We ran detailed balance with unit sticking on r2SCAN+rVV10//rev-vdW-DF2 on BHF₂_ads on platinum (111) (remark: the same calculation in rev-vdW-DF2 missed its lab check on binding energies; some starts fell apart, so it may be short-lived) and found that its log10 of the rate constant for desorption in s⁻¹ at 200 °C is 13.2, its log10 of the rate constant for desorption in s⁻¹ at 300 °C is 13.3 and its log10 of the rate constant for desorption in s⁻¹ at 400 °C is 13.3.
When CH2CF2 adsorbed on Rh(100) is calculated with detailed balance with unit sticking on RPBE//rev-vdW-DF2 (remark: the same calculation in rev-vdW-DF2 missed its lab check on binding energies), the log10 of the rate constant for desorption in s⁻¹ at 200 °C is 11.4, the log10 of the rate constant for desorption in s⁻¹ at 300 °C is 12.3 and the log10 of the rate constant for desorption in s⁻¹ at 400 °C is 12.9.
We ran detailed balance with unit sticking on r2SCAN+rVV10//rev-vdW-DF2 on Al(CH3)2Cp adsorbed on Al/Ru-terminated RuAl(110) (remark: the same calculation in rev-vdW-DF2 missed its lab check on binding energies; an adsorbate's ring lies on the surface, and has nearly left its metal; some starts fell apart, so it may be short-lived; the slab's lower magnetic state isn't used) and found that its log10 of the rate constant for desorption in s⁻¹ at 200 °C is -16.0, its log10 of the rate constant for desorption in s⁻¹ at 300 °C is -9.6 and its log10 of the rate constant for desorption in s⁻¹ at 400 °C is -5.2.
We ran detailed balance with unit sticking on rev-vdW-DF2 on cyclic CH(SiCl₃)CHCHCHCH adsorbed on the Si-terminated HfSi(210) surface (lattice parameters b < c < a) (remark: this method missed its lab check on binding energies) and found that its log10 of the rate constant for desorption in s⁻¹ at 200 °C is 5.7, its log10 of the rate constant for desorption in s⁻¹ at 300 °C is 7.7 and its log10 of the rate constant for desorption in s⁻¹ at 400 °C is 9.1.